First-principles data

Compound & Space group & System & Functional & Result & expt. \\
\hline
AuAg & P6$_3$/mmc & - & PBE+rVV10L & D(E) averaged from about 0.2 eV below to about 0.2 eV above E$_F$ 0.281 states/eV per atom; mean carrier speed at the Fermi energy 8.059 10⁵ m/s & - \\
ScNbSe$_6$ & - & freestanding sheet, on the lattice of LuNbSe6 & DFT (r2SCAN) & D(E) averaged from about 0.2 eV below to about 0.2 eV above E$_F$ 0.239 states/eV per atom & - \\
TaTiSi$_2$ & Cmmm & - & DFT (PBE) & D(E) averaged from about 0.2 eV below to about 0.2 eV above E$_F$ 0.555 states/eV per atom & - \\
MnPtSb & F$\bar{4}$3m & - & DFT (PBEsol) & D(E) averaged from about 0.2 eV below to about 0.2 eV above E$_F$ 0.310 states/eV per atom; mean carrier speed at the Fermi energy 6.915 10⁵ m/s; spin polarization around the Fermi energy 66.79 %; max. atomic spin moment m$_s$ 3.895 μ_B & ordered moment = 4.02 μB (half-Heusler, for Mn, spin moment only, XMCD sum rules) \\